First-principles data

tetragonal Cu<sub>4</sub>HfTe<sub>4</sub> in I-42m
functional: r2SCAN+rVV10 shifted to the HSE06 gap
calculated absorption edge offset above E<sub>g</sub>: 0.26 eV
threshold energy for direct absorption of 10 per micrometer: 2.60 eV
direct optical absorption coefficient α at λ = 589 nm: 0.00 per μm
ideal PCE at 0.5 μm absorber thickness (direct transitions only): 14.4 %

Hf2CoCaN4 in Cmcm
functional: r2SCAN shifted to the HSE06 gap
calculated absorption edge offset above E<sub>g</sub>: 0.45 eV
threshold energy for direct absorption of 10 per micrometer: 1.62 eV
direct optical absorption coefficient α at λ = 589 nm: 37 per μm
ideal PCE at 0.5 μm absorber thickness (direct transitions only): 20.3 %

orthorhombic AgHg<sub>2</sub>AsO<sub>4</sub> in Pbam
functional: r2SCAN shifted to the HSE06 gap
calculated absorption edge offset above E<sub>g</sub>: 0.80 eV
threshold energy for direct absorption of 10 per micrometer: 3.46 eV
direct optical absorption coefficient α at λ = 589 nm: 0.18 per μm
ideal PCE at 0.5 μm absorber thickness (direct transitions only): 10.0 %

monoclinic Cs<sub>3</sub>SnTe<sub>3</sub> in C2/c
functional: r2SCAN+rVV10 shifted to the HSE06 gap
calculated absorption edge offset above E<sub>g</sub>: 0.08 eV
threshold energy for direct absorption of 10 per micrometer: 2.09 eV
direct optical absorption coefficient α at λ = 589 nm: 11 per μm
ideal PCE at 0.5 μm absorber thickness (direct transitions only): 22.9 %